- OH-terminated m-ZrO<sub>2</sub>(-111) (4.5 bridging OH nm⁻²), surface Zr atom (bonded to 6 O, and to C of the adsorbate; 1.6 Å below the adsorbate-free surface's top heavy atom) beside intact adsorbed CO, coverage = 0.75/nm2: r²SCAN+rVV10 minimum bond distance r<sub>min</sub>(Zr–O) 2.01 Å, largest bond length d(Zr–O) 2.32 Å, Zr–C(ads) bond length 2.60 Å
- a rearranged form of bare C54-TiSi2(001), after adsorbing 11.5 I per nm², 1.57 nm² cell: r²SCAN+rVV10 (remark: a rebuilt layer, which a real surface needn't reach; from a provisional projection) mean I-Si ICOHP for added iodine bonded to 1 Si -5.02 eV, mean BO(I–Si) by ICOBI, added I bonded to 1 Si 0.89
- Rh (rhodium) in Fm-3m, (210) surface, unreconstructed (110) vicinal: RPBE on rescaled PBEsol geometries (remark: not checked against measurements) E<sub>vac</sub> − E<sub>F</sub> 4.42 eV; vs experiment: Rh (Fm-3m): work function = 4.98 eV (thermionic)
- aqueous cleavage of the Si-Si bond of Si(OH)3-SiH2PH2 (a cluster model of phosphorus-doped silicon) by F⁻, 3 additional explicit water molecules, 1 M etchant, associative pathway, not the lowest path found: ωB97M-V/C-PCM//B3LYP-D4 (remark: this method missed its lab check) activation free energy at 25 °C (largest rise from the reactants or any earlier minimum) 36.2 kJ/mol
- amorphous oxide with a metal composition of In:Ga:Zn = 1:2:1, hydroxyl's O at interstitial H (charge +1): LAK on r²SCAN geometries (remark: such values missed their lab check; a learned potential made the glass; some sites include a lasting rearrangement of the glass) 32-site mean of the magnitude of C_Q = eQV_zz/h for O-17 6.15 MHz, ¹⁷O C_Q magnitude (min of 32 sites) 4.68 MHz, ¹⁷O NMR quadrupolar coupling magnitude abs(C_Q), highest of 32 sites 7.61 MHz, variability (1 SD) in the magnitude of the ¹⁷O QCC (C_Q) across 32 sites 0.84 MHz, site-averaged ¹⁷O quadrupolar coupling magnitude abs(C_Q) over 8 sites bonded to 2 Ga 6.65 MHz, mean absolute nuclear quadrupole coupling constant C_Q of oxygen-17 across the 5 sites bonded to 1 gallium and 1 zinc neighbours 6.00 MHz
- Ge-substituted AlP (F-43m, 1.56% Ge occupancy on the P site, 3.8×10²⁰ cm⁻³), periodic dopant array, charge state q = 0, cell fixed to the undoped r2SCAN lattice, local symmetry 3m, no SOC: r2SCAN (remark: not checked against measurements; another form is close in energy, and other methods may prefer it; the valence band edge is ill-defined) theoretical average energy of the next-to-lowest minority-spin dopant-induced band in the gap, from the valence band edge 0.62 eV, theoretical E<sub>min</sub> − E<sub>VBM</sub> of the second-lowest minority-spin in-gap impurity band 0.49 eV, theoretical E<sub>top</sub> of the second-lowest minority-spin gap impurity band, referenced to E<sub>V</sub> 0.76 eV, filling of the second-lowest spin-minority impurity band within the gap 0.0 %, germanium fraction of the 2nd-lowest minority-spin impurity band in the gap 35 %, contribution from atoms neighbouring the Ge impurity to the second-lowest-lying minority-spin defect band in the gap 17 %
- wurtzite Zn0.67Mg0.33O with Ga on 8.33% of the cation sites and compensating vacancies on 4.17% of the cation sites, stress-free, one quasi-random Zn26Mg16Ga4O48 cell, single domain: PBEsol (remark: not checked against measurements) stiffness coefficient C11 184 GPa, stiffness coefficient C12 106 GPa, stiffness coefficient C13 94 GPa, stiffness coefficient C33 144 GPa, stiffness coefficient C44 38 GPa
- gas-phase ligand exchange Ru(dmpd)2 + AlCl3 → Ru(dmpd)Cl + Al(dmpd)Cl2, dmpd: 2,4-dimethylpentadienyl: r²SCAN-D4//ωB97X-D3(BJ) (remark: not checked against measurements) enthalpy change from reactants to products at 298 K 123.7 kJ/mol
- amorphous In-Ga mixed oxide with a molar In-to-Ga ratio of 3:1, O atom (bonded to 3 In; 2.85 Å from the defect) at interstitial H (charge -1; as a hydroxyl; nearest metals In at 2.5 Å, In at 2.6 Å, In at 2.8 Å, In at 3.0 Å and In at 3.3 Å): HSE06 on r²SCAN geometries (remark: such values missed their lab check; a learned potential made the glass; it may ionize in a larger cell; metals trap two of the electrons, and in HSE06 such forms are almost never as stable as charge +1) ¹⁷O quadrupolar coupling constant C_Q 4.84 MHz
- gas-phase dissociation Co(CO)2(NO)(thf) → Co(CO)2(thf) + NO, thf: tetrahydrofuran: B2GP-PLYP-D3(BJ)//ωB97X-D3(BJ) (remark: not checked against measurements; spin-contaminated) BDE(0 K) 2.05 eV
- amorphous oxide with a metal composition of In:Ga:Zn = 5:1:6, O atom (bonded to 2 In and 2 Ga; to 1 In and 2 Ga without the defect; 2.52 Å from the defect) at an O vacancy with one H 2.7 Å away (charge -1; as H on metal; the missing O was bonded to 2 In and 2 Zn; the metals nearest to the vacant site are In at 1.7 Å, Zn at 1.9 Å, In at 2.0 Å, Zn at 2.7 Å and Ga at 3.6 Å): r2SCAN (remark: not checked against measurements; a learned potential made the glass; it may ionize in a larger cell; metals trap two of the electrons, and in HSE06 such forms are almost never as stable as charge +1; without the cell's charged background, about 0.2 eV higher per unit of positive charge; with the core hole its sign may differ) O 1s XPS binding energy shift (initial-state approximation) referenced to the mean of all O sites in the defect-free film 0.51 eV, initial-state O 1s core-level shift (CLS) from the same atom's binding energy in the pristine structure -0.37 eV
- gas-phase ligand exchange Ta((CH3)3CN)(N(CH3)2)3 + SiH2Cl2 → TaH((CH3)3CN)(N(CH3)2)2 + SiHCl2N(CH3)2: ωB97X-D3(BJ) entropy change from separated reactants to the transition state on the singlet potential energy surface at 298 K and 1 bar -192.9 J/(mol K), vibrational zero-point component of Δ‡H on the singlet PES referenced to the separated reactants 5.7 kJ/mol
- amorphous In-Zn mixed oxide with a molar In-to-Zn ratio of 5:1, In atom (bonded to 6 O; 3.40 Å from the defect) at interstitial H (charge -1; as H on metal; nearest metals In at 1.9 Å, In at 2.0 Å, In at 2.8 Å, Zn at 3.0 Å and In at 3.2 Å): HSE06 on r²SCAN geometries (remark: such values missed their lab check, which had only other elements; a learned potential made the glass; usually not the lowest form at this charge; includes a lasting rearrangement of the glass; the sign means little, as η is near 1) C_Q(¹¹⁵In) -209 MHz
- Ge (germanium), In–Li defect pair (In<sub>Ge</sub>–Li<sub>i</sub>), lowest-energy structure taken separately for each charge: HSE06 lowest eigenvalue of the elastic dipole tensor in charge state 0 (positive for lattice expansion) 7.2 eV, intermediate principal elastic dipole component, charge 0 (sign convention: positive = expansive) 7.2 eV, maximum eigenvalue of the elastic dipole tensor P<sub>ij</sub> for q = 0 (positive = expansive) 9.3 eV
- monoclinic hafnium oxide in P2<sub>1</sub>/c, Nb–Y defect pair (Nb<sub>Hf</sub>–Y<sub>Hf</sub>), charge -1, spin 1/2, about C1 symmetry, nucleus: Nb with 7 O at 2.00 to 2.26 Å, part of the defect and with the most spin: r²SCAN on HSE06 geometries (remark: transition-metal guests' couplings missed their lab check; much of the isotropic part may be the PAW potential's error; the PAW potential put a test molecule's isotropic part far off; the orbital term is left out, and may be large; in a test radical the isotropic part was over 25% off the all-electron value) isotropic HFCC of niobium-93 -269 MHz
- InGaZnO4 (R3m) with B on 6.25% of the In sites (7.7×10²⁰ cm⁻³), crystal with Ga and Zn in separate layers, periodic array of neutral dopants, at the undoped r2SCAN lattice, site symmetry 3m, no spin-orbit coupling: LAK on r²SCAN geometries (remark: not checked against measurements; another form is close in energy, and other methods may prefer it) CB velocity ratio (doped/undoped, corrected for zone folding, at the E<sub>F</sub> expected for 1 e⁻ per dopant) 0.97, spectral weight of the unfolded conduction band at the level corresponding to one electron per dopant 95 %, proportion of conduction-band wavefunction weight on B sites at E<sub>F</sub> assuming one electron per dopant 0.4 %, percentage contribution of the replaced atom to the undoped conduction band, at the level it would fill to if each dopant gave one electron 1.8 %